Computed values

With ωB97M-V/SMD//B3LYP-D4, we obtain for the aqueous-phase attack of the HF₂⁻ ion that cleaves the Si–N bond of Si(NHSiH₃)(OH)₂-NHSiH₃ (a cluster representing silicon nitride) (3 added explicit waters, c(etchant) = 1 mol/L, along the associative path) (remark: this method missed its lab check) an electronic energy of the third saddle point (Si-N breaking) relative to the separated-reactant limit of -70.9 kJ/mol.
With TASK on r²SCAN+rVV10 geometries, we obtain for a ferroelectric Pca2_1 HfO₂(001) film sandwiched between Ti-terminated TiN(111) electrodes under short-circuit conditions (8 cation planes thick, rock-salt TiN strained to fit the film, abrupt single-domain model, polarization counted from cubic fluorite, with 1/2 O removed and 1/2 F added for each outermost cation at its top interface, at the bottom electrode) (remark: the same calculation in r2SCAN+rVV10 missed its lab check; includes any change in the interface's bonding) a switching-induced shift of the electron injection barrier (P away from minus toward the electrode) of -0.19 eV.
With r²SCAN+rVV10, we obtain for the clean RuAl(110) surface with an adsorbed Co_2 cluster (best structure from the search, no reaction with the substrate) (remark: this method missed its lab check; the program warned about an electronic state; the slab's magnetism may be an artefact) an average adatom–adatom binding energy per atom of the cluster, isolated-adatom reference (positive = attractive) of -0.03 eV, a reaction energy for cluster(N) → cluster(N−1) + isolated adatom, all adsorbed of -0.05 eV and an average binding energy per atom of the supported cluster, free-atom reference (positive = bound) of 3.98 eV.
Calculations on Fe substituting for Ga in ordered Ga₀.₇₅Al₀.₂₅P (P-43m) (chemically ordered alloy, growth conditions giving the lowest formation energy, Δμ(Fe) = -0.09 eV, Δμ(Ga) = -0.25 eV with respect to elemental Fe and Ga) with r²SCAN with HSE06 band edges (remark: not converged with the cell's size; not checked against measurements) yield a defect formation energy at the valence band maximum (q = +1) of 1.71 eV.
With r²SCAN+rVV10, we obtain for an m-Hf₀.₅Zr₀.₅O₂ (011) slab in vacuum (P21/c, 8 cation layers) (Hf/Zr in alternate layers, double-sided adsorption, 1 HCl per side, cell area 38 Å²) (remark: not checked against measurements) a surface stress along the 5.11 Å cell edge (tensile positive) of -1.74 N/m, an in-plane surface stress normal to the 5.11 Å lattice vector (positive = tensile) of 1.77 N/m and an abs. shear surface stress (along the 5.11 Å cell axis) of 0.13 N/m.
With LAK on r²SCAN geometries, we obtain for rutile GeO₂:Si (P42/mnm) with Si_Ge on 6.25% of Ge sites, 2.2×10²¹ cm⁻³ (periodic neutral impurities, r2SCAN lattice of the undoped host, spin-orbit coupling neglected) (remark: not checked against measurements) a dopant-induced VB edge shift (host-core reference) of 0.044 eV, a retained spectral weight at the valence band maximum (VBM) of 99 %, a Si share of the VB edge of 0.0 %, a ΔE_C on doping (host-core aligned) of 0.038 eV, a remaining spectral weight at the bottom of the conduction band of 99 % and a CBM weight on Si of 1.8 %.
With r²SCAN+rVV10, we obtain for acetylacetone (enol) adsorbed on Si(111), with one F on each top Si atom (0.87 intact molecules per nm²) (remark: not checked against measurements; an idealized termination) an adsorption energy, defined as E(adsorbate/surface) − E(surface) − E(free adsorbate) of -0.38 eV.
Calculations on Al(N(CH3)2)(Me-amd) adsorbed on Al-terminated NiAl(100) (Me-amd: N,N'-dimethylacetamidinate) with rev-vdW-DF2 yield an intramolecular C–C bond length of the adsorbed species of 1.52 Å.
With rev-vdW-DF2, we obtain for the reaction Ru(acac)2(CO)2* → Ru(CH3C(O)CHC(CH2)O)(acac)(CO)2* + H* on Ru(0001) precovered with 3.8 NH per nm² (1.59 nm² cell, acac: acetylacetonate) (remark: this method missed its lab check on clean surfaces' barriers) a barrier height from the adsorbed reactant to the transition state of 0.18 eV and an E_TS(covered) − E_TS(clean), both relative to the gas phase of 0.70 eV.
Calculations on a complex of a vacancy on the N sublattice and Mg substituting for B in h-BN (at the measured lattice, charge +1, spin 1/2, about Cs symmetry, nucleus: B with 3 N at 1.44 to 1.45 Å, 3.78 Å from the atom with the most spin, mean of 2 alike) with HSE06 hybrid DFT (remark: in a test radical the isotropic part was over 25% off the all-electron value) yield a smallest-magnitude principal value of the ¹¹B hyperfine tensor of 2.60 MHz, a principal ¹¹B hyperfine coupling constant with the second-largest absolute value of 2.80 MHz, a largest-magnitude principal value of A(¹¹B) of 5.08 MHz and a core polarisation term of the ¹¹B isotropic HFCC of -0.30 MHz.
With HSE06 ΔSCF, we obtain for a Si atom (bonded to 2 Si at 2.34 to 2.42 Å and 1 Ge at 2.42 Å; 2.0 Å from the defect's centre; 6.4 Å into the Si0.5Ge0.5 from the interface) at a Si vacancy (charge -2; 7.7 Å into the Si0.5Ge0.5 from the interface) in a stack of pseudomorphic Si0.5Ge0.5 on Si(001) (remark: atoms' shifts narrowly missed their lab check; one small model of the interface; not converged with the cell's size; the frozen core made Si's shifts 12% too large in test molecules) a Si 2p binding energy shift with respect to the same atom without the defect of -0.96 eV.
With r2SCAN meta-GGA, we obtain for Nb substituting for Hf in monoclinic HfO₂ (P2₁/c) (charge-state-specific ground-state geometry) (remark: the supercell may bias an open shell's anisotropy; not checked against measurements) a lowest principal elastic dipole moment at charge 0 (positive sign: defect expands the lattice) of -3.9 eV, a second-largest principal component of the elastic dipole tensor for charge state 0 (positive if the defect expands the lattice) of -1.4 eV and a largest eigenvalue of the defect force-dipole tensor at charge 0 (positive when the defect expands the lattice) of 0.1 eV.
Calculations on the reaction Al-N + NH3 → Al-NH2 + H-N of one molecule with one Al-N bond in amorphous phase of Al₃O₃N (at a representative 2.04 Å Al–N bond, with the attacked Al coordinated by 4 O and 1 N, and the leaving N by 4 Al at 108°, 117° and 124° to that bond) with PBE0-D3(BJ) on r²SCAN+rVV10 geometries (remark: the same calculation in r2SCAN+rVV10 missed its lab check on reaction energies; a learned potential made the glass; other bonds change too; the search is unsure in glasses with a metal; the molecule splits at another bond first) yield a Δ_rE relative to the infinitely separated molecule and glass, negative if exoergic of 1.60 eV.
With HSE06 (relaxed in HSE06) + transition-state theory with r²SCAN prefactors, we obtain for O interstitial defect in a low-density amorphous InGaZnO₄ network (5.53 g cm⁻³) (average over sites) (remark: a learned potential made the glass; not checked against measurements; it may sooner change its charge at some sites; a lower hop is often missed) a lg of the lowest-barrier migration-hop rate of the surplus oxide ion in s⁻¹, charge -2, at 100 °C of -0.7, a lg of the lowest-barrier migration-hop rate of the surplus oxide ion in s⁻¹, charge -2, at 250 °C of 3.2 and a lg of the lowest-barrier migration-hop rate of the surplus oxide ion in s⁻¹, charge -2, at 400 °C of 5.3.
With r2SCAN meta-GGA, we obtain for Mn on the Si site at the (111) twin boundary in MnP-type NiSi (replacing the least crowded silicon atom, one solute atom for every 1.14 nm²) (remark: not checked against measurements) an E_seg relative to a substitutional site in bulk NiSi (negative if bound) of 0.11 eV.
Calculations on HfS2 (P-3m1) with V on 11.1% of the Hf sites (1.7×10²¹ cm⁻³) (bulk layered crystal, periodic array of neutral dopants, at the undoped r2SCAN+rVV10 lattice, no spin-orbit coupling) with HSE06 on r²SCAN+rVV10 geometries (remark: not checked against measurements) yield a calculated E_g (undoped host) of 1.851 eV and a calculated minimum filled-to-empty band gap E_gap of the doped material across the Brillouin-zone sampling points of 0.555 eV.
Calculations on Rh substituting for Ti in rutile TiO₂ (P4₂/mnm) (total magnetization 2 μB (charge +1) and 1 μB (charge 0), defect in a metastable atomic configuration at charges +1 and 0) with DD-r²SCAN + one-dimensional multiphonon theory with HSE06 coupling (remark: depends on the cell's size; the host also self-traps holes; other routes probably dominate; such values missed their lab check badly, and real capture can be far faster) yield a direct multiphonon-emission cross section for valence-band hole capture at room temperature, q = 0 of 2.8e-17 cm².
Calculations on BF adsorbed on the Rh(100) surface with RPBE//rev-vdW-DF2 (remark: the same calculation in rev-vdW-DF2 missed its lab check) yield a formation energy referenced to gas-phase BH₃, HF and H₂ of -2.93 eV.
With rev-vdW-DF2//r²SCAN+rVV10, we obtain for the ligand transfer F* + Si(CH3)4 → CH3* + SiF(CH3)3, which hands CH3 to a top Al atom (originally bonded to 5 F) on α-AlF₃ (11-20) (A = 1.39 nm² per surface cell) (remark: r2SCAN+rVV10 missed its lab check on barriers; a more strongly bound state lies off this path) an overall energy barrier, desorption included (largest energy rise from any state to any later state) of 1.07 eV.
With RPBE on r²SCAN+rVV10 geometries, we obtain for a ferroelectric Pca2_1 ZrO₂(001) film sandwiched between Ti-terminated TiN(111) electrodes under short-circuit conditions (8 cation planes thick, rock-salt TiN strained to fit the film, abrupt single-domain model, polarization counted from cubic fluorite, polarized from bottom to top, with one O moved from the film's outermost layer into the electrode at the top interface, one per 80 Å², neutral cell) (remark: the same calculation in r2SCAN+rVV10 missed its lab check; an electrode reconstructed; the defect may be spread over several sites) an E(O moved into electrode) − E(O on its original site) of -0.46 eV.
Calculations on a Zn atom (bonded to 4 O; 3.76 Å from the defect) at interstitial H (charge +1; as a hydroxyl; nearest metals Ga at 2.3 Å, Zn at 2.6 Å, Zn at 2.6 Å, Ga at 3.1 Å and Zn at 3.1 Å) in amorphous oxide of Ga and Zn in the atomic ratio 2:1 with LAK on r²SCAN geometries (remark: such values missed their lab check; a learned potential made the glass) yield a C_Q(⁶⁷Zn) of 18.7 MHz.
With LAK on r²SCAN geometries, we obtain for an O atom (neighbours Ga at 1.83 Å (which has 4 O), Zn at 1.96 Å (4 O), Zn at 2.10 Å (5 O), Zn at 2.19 Å (3 O); 2.8 Å from the defect) at interstitial H (charge -1; as H on metal; nearest metals Zn at 1.6 Å, Zn at 1.6 Å, Ga at 2.7 Å, Ga at 3.0 Å and Ga at 3.4 Å) in amorphous oxide of Ga and Zn in the atomic ratio 1:1 (remark: such values missed their lab check; a learned potential made the glass; usually not the lowest form at this charge; includes a lasting rearrangement of the glass) a ¹⁷O NMR quadrupolar coupling parameter C_Q of 2.36 MHz and an EFG asymmetry parameter η of 0.60.
Calculations on a single titanium adatom on copper (110) subjected to 1.5% in-plane biaxial compression with r²SCAN+rVV10 (remark: this method missed its lab check on metal adatoms) yield an adatom binding energy relative to the free atom (negative = bound) of -3.909 eV.
With r²SCAN+rVV10, we obtain for Sr/W co-substituted HfO₂ (monoclinic, P21/c) with cation fractions of 3.12% and 3.12%, respectively (zero stress, one Hf₃₀SrWO₆₄ special quasirandom structure (SQS)) (remark: not checked against measurements) a bulk modulus (Voigt–Reuss–Hill average) of 176 GPa and a Hill average of the shear modulus, μ_H of 100 GPa.
Calculations on an In atom (bonded to 6 O; 4.00 Å from the defect) at an O vacancy holding two H (charge +2; as one H on metal and a hydroxyl; the missing O was bonded to 2 Ga and 1 Zn; nearest metals Ga at 1.8 Å, Ga at 1.9 Å, Zn at 2.6 Å, Ga at 2.9 Å and Ga at 3.7 Å) in amorphous In-Ga-Zn oxide (In:Ga:Zn = 1:4:1) with r2SCAN meta-GGA (remark: such values missed their lab check, which had only other elements; a learned potential made the glass) yield a ¹¹⁵In nuclear quadrupole coupling constant (C_Q) of -250 MHz and an EFG asymmetry parameter η of 0.39.
Calculations on Rh migration by the vacancy mechanism in Nb2N (P-31m) (on Nb's site, paired with a vacancy of Nb) with optB86b-vdW on r²SCAN geometries (remark: the same calculation in r2SCAN missed its lab check) yield an activation energy of diffusion at a fixed vacancy concentration of 2.45 eV.
Calculations on Cu substituting for Y in cubic Y₂O₃ (Ia-3) (charge +1, spin 1/2, on the Y site with 6 O at a mean 2.28 Å, about C1 symmetry, nucleus: O with 1 Cu at 1.91 Å and 3 Y at 2.35 to 2.74 Å, 3.05 Å from the atom with the most spin) with PBEsol on HSE06 geometries yield a Fermi contact hyperfine coupling a_iso of ¹⁷O of -4.33 MHz, an anisotropic ¹⁷O hyperfine coupling constant b (A∥ = a + 2b) of -10.8 MHz, an e²qQ/h for ¹⁷O of -7.06 MHz and a N↑ − N↓ in the atom's Voronoi cell of 0.073 electrons.
With DFT (PBEsol), we obtain for polar orthorhombic (Pca21) ZrO2 with Ca on 6.25% of the cation sites and Mo on 6.25% of the cation sites (stress-free, one quasi-random Zr28Ca2Mo2O64 cell, single domain, axis 1 the long one and 3 along the polarization as counted from fluorite) (remark: not checked against measurements) a piezoelectric strain coefficient d33,f of a laterally clamped film, along c of -5.70 pm/V.
Calculations on a Ga atom (with a share of the trapped electrons; neighbours O at 1.86, 1.90, 1.91 and 2.10 Å; nearest metal In at 2.74 Å; 1.76 Å from the defect) at an O vacancy (charge 0; the missing O was bonded to 1 In and 2 Ga; nearest metals Ga at 1.8 Å, In at 1.8 Å, Ga at 2.8 Å, Ga at 3.3 Å and Zn at 3.3 Å) in amorphous multicomponent oxide with In, Ga and Zn cations in a mole ratio of 1:3:2 with r2SCAN meta-GGA (remark: not checked against measurements; a learned potential made the glass; with the core hole its sign may differ) yield a Ga 1s XPS binding energy shift (initial-state approximation) referenced to the mean of all Ga sites in the defect-free film of -0.10 eV and an initial-state ΔBE(Ga 1s) vs. the same atom without the defect of -0.12 eV.
Calculations on I-covered InP(110) at a coverage of 12.2 I atoms/nm², starting from the clean surface (A = 1.47 nm² per surface cell) with r²SCAN+rVV10 (remark: a lower structure may exist; a rebuilt layer, which a real surface needn't reach) yield a back-bond scission count per cell of 17.
With r2SCAN meta-GGA, we obtain for a complex of interstitial H and Li substituting for Be in wurtzite BeO (in the q = 0 charge state) (remark: such values missed their lab check, which had only other elements; functionals differ on Be's initial-state shifts) a Be 1s binding energy shift relative to defect-free bulk in the initial-state approximation (single atom 2.6 Å from the defect centre) of -0.18 eV, a Be 1s E_B(defective) − E_B(pristine), initial state only, single atom, 3rd highest value of 3 kinds of site at 2.7 Å from the defect centre of -0.27 eV, a Be 1s BE(defective) − BE(pristine), initial state only, single atom, 2nd highest value of 3 kinds of site at 2.7 Å from the defect centre of 0.01 eV, an initial-state ΔE_B(Be 1s), defective minus perfect crystal, for a single atom 2.7 Å from the defect centre (highest signed value of 3 site types there) of 0.26 eV, a Be 1s E_B(defective) − E_B(pristine), initial state only, single atom, 3rd highest value of 3 kinds of site at 2.8 Å from the defect centre of -0.27 eV and a ΔE_B(Be 1s) relative to the perfect crystal (initial state, mean of 2 atoms 2.8 Å from the defect centre, 2nd highest value among 3 kinds of site there) of -0.08 eV.
Calculations on interstitial H in amorphous In-Ge oxide (In:Ge = 5:1) (155-atom sample no. 2, Fermi level at the conduction band minimum, against ½H2) with HISS (remark: a learned potential made the glass; not checked against measurements; includes a lasting rearrangement of the glass) yield a formation energy of a hydroxyl with two nearby trapped electrons at the most stable site in charge state -1 of -0.25 eV.